Computed values

With mBJ, we obtain for Ta4Co5As5 (I-4, tetragonal) a band gap calculated with the modified Becke–Johnson potential of 1.29 eV.
Calculations on cubic perovskite AgNiF3 with mBJ yield a band gap calculated with the modified Becke–Johnson potential of 4.51 eV.